Compound, Space group, System, Method, Remark, Result
monoclinic HfO₂, -, S_O–W_Hf pair, r2SCAN, S_O–W_Hf(+6) may not be converged; the host may rearrange around S_O–W_Hf(+6); a level of S_O–W_Hf may be missing, "pairing energy ((S_O-W_Hf)•••••• from S_O•••• + W_Hf••, energy cost of separating the pair) -1.34 eV"
B1 Ba2 F1 N2, Pnma, V_F, HSE06, -, (+1/0) CTL above the VBM 2.36 eV; (+1/0) CTL below the CBM 1.33 eV; (0/-1) CTL above the VBM 3.57 eV; (0/-1) CTL below the CBM 0.12 eV
C3 Hf2 Ti2, C2/m, "(100)-oriented surface, top layer a half layer of C, then Hf", r2SCAN, -, electron work function 4.9 eV
In1 Se2 Ta1, P-6m2, "(10-11)-oriented surface, top layer Ta, then Se", r2SCAN, -, electron work function 3.6 eV